Simulation summary

Co3PdNi2 (P4/mmm, No. 123) by EAM (force field) (remark: without LO-TO splitting) => ω_max(Γ) 303 cm^-1
Ta3TiVC5 (I4mm, No. 107) by DFT-PBEsol => density of states within about 0.4 eV of the Fermi energy 0.386 states/eV per atom
CuZn3Ga (Cmcm), (100) surface, 6.4 Å film by DFT-HSE06 (remark: doubtful: it includes the strain energy of another functional's geometry) => surface energy per unit area 0.79 J m⁻²
Sr2NiCu, slab model of the (10-10) surface, about 7 Å thick (on the ordered crystal's own axes), with Ag for the outermost Cu by DFT-r2SCAN (remark: doubtful) => density of states within about 0.2 eV of the Fermi energy 0.672 states/eV per atom
RbLiSnF6 (P312, No. 149) by DFT-r2SCAN => mean atomic volume 16.8 Å^3/atom
MgTiZn2 (P4/mmm), Li substituting for Zn, 1 in 16 by DFT-r2SCAN => lattice parameter a 4.395 Å, c-axis lattice parameter 3.313 Å, mean distance between the dopant and its 14 nearest neighbours 2.925 Å, relative change in mean atomic volume 0.393 %
Au4Al (I4/m, No. 87), (101) surface plane, 11.6 Å film by BLYP => density of states within about 0.2 eV of the Fermi energy 0.310 states/eV per atom
In2GeSiO7 (Cm), Sn substituting for In, 1 in 6 by r2SCAN+D3(BJ)-ATM+SOC => calculated max. energy gap near EF 2.889 eV, calculated HOMO-LUMO gap 0.000 eV